{"compound": "amorphous phase of In-Ga-Zn-O with 1:1:4 cation stoichiometry", "system": "O atom (bonded to 4 Zn; 2.98 Å from the defect) at interstitial H (charge +1; as a hydroxyl; nearest metals Zn at 2.4 Å, Zn at 2.4 Å, Zn at 2.5 Å, Zn at 2.7 Å and Zn at 2.8 Å)", "method": "HSE06 on r2SCAN geometries", "remark": "such values missed their lab check; a learned potential made the glass", "quadrupole coupling C_Q of ¹⁷O [MHz]": 1.71}
{"compound": "amorphous phase of In-Ga-Zn-O with 1:4:1 cation stoichiometry", "system": "O atom (neighbours Ga at 1.82 Å (which has 3 O), Ga at 1.84 Å (4 O); 2.78 Å from the defect) at an O vacancy (charge 0; the missing O was bonded to 1 In and 2 Ga; nearest metals Ga at 1.6 Å, Ga at 1.7 Å, In at 2.0 Å, Ga at 3.0 Å and Ga at 3.3 Å)", "method": "DFT (r2SCAN)", "remark": "such values missed their lab check; a learned potential made the glass", "quadrupole coupling C_Q of ¹⁷O [MHz]": 5.39, "field-gradient asymmetry η": 0.23}
{"compound": "amorphous In-Zn mixed oxide with a molar In-to-Zn ratio of 1:2", "system": "O atom (bonded to 1 In and 3 Zn; 3.29 Å from the defect) at interstitial H (charge +1; as a hydroxyl; nearest metals Zn at 2.3 Å, Zn at 2.4 Å, In at 2.4 Å, Zn at 2.4 Å and In at 2.8 Å)", "method": "DFT (r2SCAN)", "remark": "such values missed their lab check; a learned potential made the glass", "quadrupole coupling C_Q of ¹⁷O [MHz]": 3.29, "field-gradient asymmetry η": 0.32}
{"compound": "amorphous InGaZnO4", "system": "O atom (bonded to 1 Ga and 2 Zn at 1.83 to 1.93 Å), defect-free, quenched sample 6", "method": "r2SCAN with semicore states", "remark": "such values missed their lab check; a learned potential made the glass", "quadrupole coupling C_Q of ¹⁷O [MHz]": 2.75}
{"compound": "amorphous In-Ga mixed oxide with a molar In-to-Ga ratio of 2:1", "system": "O atom (bonded to 3 In and 1 Ga at 2.06 to 2.13 Å), no defects, quench #2", "method": "r2SCAN with semicore states", "remark": "such values missed their lab check; a learned potential made the glass", "quadrupole coupling C_Q of ¹⁷O [MHz]": 1.25}
{"compound": "amorphous phase of In-Ga-Zn-O with 4:2:3 cation stoichiometry", "system": "O atom (bonded to 1 In, 1 Ga and 1 Zn; 2.82 Å from the defect) at an O vacancy holding two H (charge +2; as one H on metal and a hydroxyl; the missing O was bonded to 1 In, 1 Ga and 2 Zn; nearest metals Ga at 1.8 Å, Zn at 2.1 Å, In at 2.5 Å, Zn at 2.9 Å and Zn at 3.5 Å)", "method": "HSE06 on r2SCAN geometries", "remark": "such values missed their lab check; a learned potential made the glass", "quadrupole coupling C_Q of ¹⁷O [MHz]": 5.26}
{"compound": "amorphous In-Ga mixed oxide with a molar In-to-Ga ratio of 3:1", "system": "O atom (bonded to 4 In at 2.10 to 2.43 Å), no defects, quench #1", "method": "HSE06 on r2SCAN geometries", "remark": "such values missed their lab check; a learned potential made the glass; the sign means little, as η is near 1", "quadrupole coupling C_Q of ¹⁷O [MHz]": 3.17}
{"compound": "amorphous phase of In-Ga-Zn-O with 1:3:6 cation stoichiometry", "system": "O atom (bonded to 1 In, 1 Ga and 2 Zn; 3.21 Å from the defect) at interstitial H (charge +1; as a hydroxyl; nearest metals Zn at 2.4 Å, Ga at 2.4 Å, Ga at 2.5 Å, Ga at 2.5 Å and Zn at 2.6 Å)", "method": "DFT (r2SCAN)", "remark": "such values missed their lab check; a learned potential made the glass; includes a lasting rearrangement of the glass", "quadrupole coupling C_Q of ¹⁷O [MHz]": -3.33, "field-gradient asymmetry η": 0.85}
{"compound": "amorphous phase of In-Ga-Zn-O with 2:1:1 cation stoichiometry", "system": "O atom (bonded to 1 In, 1 Ga and 1 Zn; to 2 In, 1 Ga and 1 Zn without the defect; 2.73 Å from the defect) at an O vacancy holding one H (charge +1; as H on metal; the missing O was bonded to 2 In and 1 Ga; nearest metals In at 2.1 Å, In at 2.4 Å, Zn at 2.6 Å, Ga at 2.7 Å and Zn at 3.1 Å)", "method": "HSE06 on r2SCAN geometries", "remark": "such values missed their lab check; a learned potential made the glass", "quadrupole coupling C_Q of ¹⁷O [MHz]": -3.93}
{"compound": "amorphous phase of In-Ga-Zn-O with 3:1:1 cation stoichiometry", "system": "O atom (bonded to 2 In and 1 Ga; 3.08 Å from the defect) at an O vacancy holding one H (charge +1; as H on metal; the missing O was bonded to 2 In and 1 Ga; nearest metals Ga at 1.6 Å, In at 2.2 Å, In at 2.6 Å, In at 3.2 Å and In at 3.6 Å)", "method": "DFT (r2SCAN)", "remark": "such values missed their lab check; a learned potential made the glass", "quadrupole coupling C_Q of ¹⁷O [MHz]": 5.49, "field-gradient asymmetry η": 0.39}
{"compound": "amorphous In-Zn mixed oxide with a molar In-to-Zn ratio of 1:1", "system": "O atom (bonded to 4 In; 2.88 Å from the defect) at an O vacancy holding one H (charge +1; as H on metal; the missing O was bonded to 4 In; nearest metals In at 2.1 Å, In at 2.1 Å, In at 2.4 Å, In at 2.5 Å and In at 3.6 Å)", "method": "DFT (r2SCAN)", "remark": "such values missed their lab check; a learned potential made the glass", "quadrupole coupling C_Q of ¹⁷O [MHz]": 1.47, "field-gradient asymmetry η": 0.20}
{"compound": "amorphous phase of In-Ga-Zn-O with 4:1:1 cation stoichiometry", "system": "O atom (neighbours In at 2.10 Å (which has 5 O), Zn at 2.15 Å (4 O), In at 2.15 Å (5 O), In at 2.19 Å (6 O); 2.65 Å from the defect) at an O vacancy holding one H (charge +1; as H on metal; the missing O was bonded to 3 In and 1 Ga; nearest metals In at 2.2 Å, In at 2.3 Å, Zn at 2.8 Å, In at 2.8 Å and Ga at 3.3 Å)", "method": "DFT (r2SCAN)", "remark": "such values missed their lab check; a learned potential made the glass", "quadrupole coupling C_Q of ¹⁷O [MHz]": -2.59, "field-gradient asymmetry η": 0.48}
{"compound": "amorphous In-Ga-Zn oxide (In:Ga:Zn = 5:1:6)", "system": "O atom (of a hydroxyl; neighbours In at 2.15 Å (which has 5 O), In at 2.20 Å (6 O), Zn at 2.27 Å (5 O); H at 0.973 Å; 0.97 Å from the defect) at interstitial H (charge +1; as a hydroxyl; nearest metals Zn at 2.3 Å, In at 2.4 Å, In at 2.5 Å, Zn at 2.6 Å and In at 3.0 Å)", "method": "DFT (r2SCAN)", "remark": "such values missed their lab check; a learned potential made the glass", "quadrupole coupling C_Q of ¹⁷O [MHz]": -5.26, "field-gradient asymmetry η": 0.15}
{"compound": "amorphous phase of In-Ga-Zn-O with 1:3:2 cation stoichiometry", "system": "O atom (bonded to 1 In, 2 Ga and 1 Zn; 3.22 Å from the defect) at an O vacancy (charge +2; the missing O was bonded to 2 In and 1 Ga; nearest metals Ga at 2.0 Å, Ga at 2.4 Å, In at 2.4 Å, In at 3.0 Å and Ga at 3.0 Å)", "method": "DFT (r2SCAN)", "remark": "such values missed their lab check; a learned potential made the glass; includes a lasting rearrangement of the glass", "quadrupole coupling C_Q of ¹⁷O [MHz]": -2.12, "field-gradient asymmetry η": 0.20}
{"compound": "amorphous In-Ga-Zn oxide (In:Ga:Zn = 2:3:1)", "system": "O atom (bonded to 1 In and 2 Ga at 1.82 to 2.20 Å), defect-free, quenched sample 1", "method": "r2SCAN with semicore states", "remark": "such values missed their lab check; a learned potential made the glass", "quadrupole coupling C_Q of ¹⁷O [MHz]": 4.72}
{"compound": "amorphous Ga-Zn mixed oxide with a molar Ga-to-Zn ratio of 1:1", "system": "O atom (neighbours Ga at 1.91 Å (which has 4 O), Zn at 1.96 Å (3 O), Zn at 2.07 Å (4 O), Zn at 2.14 Å (4 O); 3.06 Å from the defect) at an O vacancy holding one H (charge -1; as H on metal; the missing O was bonded to 1 Ga and 3 Zn; nearest metals Ga at 1.5 Å, Zn at 1.7 Å, Zn at 1.8 Å, Zn at 2.0 Å and Ga at 3.3 Å)", "method": "HSE06 on r2SCAN geometries", "remark": "such values missed their lab check; a learned potential made the glass; metals trap two of the electrons, and in HSE06 such forms are almost never as stable as charge +1", "quadrupole coupling C_Q of ¹⁷O [MHz]": 1.81, "field-gradient asymmetry η": 0.36}